We ran ωB97M-V//ωB97X-D3(BJ) on gaseous WO2Br (name: bromodioxotungsten) and found that its W(5d) character of the attached electron's orbital at the anion's equilibrium geometry is 62 %, its W(6s) character of the attached electron's orbital at the anion's equilibrium geometry is 33 %, its O(2p) character of the attached electron's orbital at the anion's equilibrium geometry is 4 % and its rms radius of the anion orbital holding the extra electron after geometry relaxation is 1.6 Å.